Formula & Space group & Case & Functional & Remark & Result & experimental value \\
\hline
antifluorite dimagnesium stannide(111) & #225 & 7.9 Å thin film & PBEsol & - & computed band gap 0.4 eV & bulk Mg2Sn (Fm-3m): band gap = 0.2 eV \\
B2 LiMg(110) & #221 & 9.7 Å thin film & PBEsol & - & work function 3.6 eV & - \\
zinc-blende cadmium(II) selenide & - & - & PBEsol & - & highest zone-centre vibration of the computed cell 182.7 cm⁻¹ & - \\
ThCr2Si2-type Rh$_2$BaAs$_2$ & #139 & P replacing As, sublattice concentration 1/10 & MACE-MPA-0 (machine-learned potential) & - & substitution energy -0.4 eV & - \\
MgAl4 & P-1 & - & PBE+D3(BJ) & - & density of states within about 0.4 eV of the Fermi level 0.381 states/eV per atom & - \\
NaCs$_2$Cl$_3$ & #164 & - & LDA & - & computed widest gap near the Fermi level 4.395 eV; computed gap between filled and empty levels 4.395 eV & - \\
MnP-type palladium monosilicide(010) & - & 5.2 Å thin film & PBEsol & - & computed band gap 0.0 eV & bulk PdSi (B31, Pnma): band gap = 0 eV (a metal, no gap) \\
Al$_3$NiPd & #156 & - & LDA & without LO-TO splitting & top optical phonon 378 cm⁻¹ & - \\
stannum indium sulfide & #160 & - & LDA & - & computed widest gap near the Fermi level 0.310 eV; computed gap between filled and empty levels 0.310 eV & In4SnS8 (Fd-3m): band gap = 2.0 eV (approximate) \\
monoclinic tungsten diphosphide(100) & - & 7.4 Å thin film & PBE & - & work function 4.9 eV & - \\
In3AlGa2N6 & Cm & - & PBE & - & hole mass (harmonic mean over directions) 0.247 m_e; energy of mixing from InGaN2 and InAlN2 in the Cm structure -1.350 meV/atom & - \\
HfNb2TiC4 & C2/m & - & SevenNet-l3i5 (machine-learned potential) & - & bulk modulus 254 GPa & - \\
Ga$_4$AsN$_3$ & #215 & Sn replacing Ga, sublattice concentration 1/16 & PW91 & doubtful: it includes the strain energy of another functional's geometry & substitution energy 1.0 eV & - \\
ordered Zr$_{0.5}$Ti$_{0.5}$S$_2$ & #164 & neutral native S interstitial, supercell size: 24 atoms & r²SCAN+D3(BJ)-ATM & doubtful & net spin moment of the cell 0.248 μB; largest spin moment on one atom 0.042 μB & - \\
palladium thiophosphate & #164 & - & PBE+D3(BJ) & - & energy of formation -0.4 eV per atom & - \\
ordered Sb$_2$S$_{1.5}$Te$_{1.5}$ & #8 & atomically thin sheet, 1-layer & vdW-DF-C09 & doubtful & ionization potential 5.0 eV & - \\